Compound & System & Functional & Result \\
\hline
INT1 for aqueous OH⁻/N(CH3)4⁺-mediated Ge–Si cleavage in Ge(SiH3)2(OH)–SiH3 (SiGe cluster model) & 3 further explicit waters, etchant at 1 mol/L, its parts already together, associative path; at this point: adduct & B3LYP-D4/C-PCM & Ge–Si_LG distance (LG: leaving group) 2.390 Å \\
first transition state in the aqueous oxidation of the Ge-Si bond of GeH2(OH)-SiH3 (a cluster model of SiGe) by H2O2 with NH3 & 3 further explicit waters, etchant at 1 mol/L, its parts already together, multistep oxidation; at this point: Si-O forms & B3LYP-D4/C-PCM & Ge–Si_LG distance (LG: leaving group) 2.392 Å; magnitude of the imaginary frequency ν‡ 65 cm-1 \\
Ge(SiH3)(OH)2-SiH3 cluster model of SiGe in the second intermediate state of germanium–silicon bond scission by OH⁻ in water & 6 further explicit waters, etchant at 1 mol/L, associative path; at this point: with the bond broken and a new group on the center & B3LYP-D4/C-PCM & Ge–Si_LG distance (LG: leaving group) 4.091 Å \\
intermediate in the aqueous oxidation of the Ge-Si bond of GeH2(OH)-SiH3 (a cluster model of SiGe) by peracetic acid with HF & 3 further explicit waters, etchant at 1 mol/L, its parts already together, multistep oxidation; at this point: with the bond whole & B3LYP-D4/C-PCM & Ge–Si_LG distance (LG: leaving group) 2.400 Å \\
third intermediate in the aqueous oxidation of the Ge-Si bond of GeH2F-SiH3 (a cluster model of SiGe) by HO2⁻ & 3 further explicit waters, etchant at 1 mol/L, multistep oxidation; at this point: with the bond broken and nothing in its place & B3LYP-D4/C-PCM & Ge–Si_LG distance (LG: leaving group) 4.561 Å \\
intermediate state in Ge-Si bond cleavage by NH2O⁻(aq) in SiGe represented by the cluster GeH3-SiH3 & 3 further explicit waters, etchant at 1 mol/L, direct path with no adduct; at this point: with the bond broken and a new group on the center & B3LYP-D4/C-PCM & Ge–Si_LG distance (LG: leaving group) 6.113 Å; Ge–O distance to the incoming group 1.849 Å; ∠(new bond, bond to LG) 20 deg \\
second transition state in the aqueous cleavage of the Ge-Si bond of Ge(SiH3)2(OH)-SiH3 (a cluster model of SiGe) by F⁻ with NH4⁺ & 3 further explicit waters, etchant at 1 mol/L, its parts already together, direct path with no adduct; at this point: H transfer & B3LYP-D4/C-PCM & Ge–Si_LG distance (LG: leaving group) 4.081 Å; magnitude of the imaginary frequency ν‡ 1081 cm-1 \\
first transition state in the aqueous oxidation of the Ge-Si bond of Ge(OH)-Si at a corner of a ten-atom cage cut from silicon and capped with H, as on a (111) face, with Si elsewhere (a cluster model of SiGe) by peracetic acid & 3 further explicit waters, etchant at 1 mol/L, multistep oxidation; at this point: Si-O forms & B3LYP-D4/C-PCM & Ge–Si_LG distance (LG: leaving group) 2.393 Å; magnitude of the imaginary frequency ν‡ 73 cm-1 \\